Q: What does DFT (r2SCAN) give for orthorhombic perovskite calcium ruthenium trioxide?
A: The spontaneous volume magnetostriction ω_s relative to the non-magnetic state is 1.05 % and the magnetic deformation Σ_M is 0.29 %.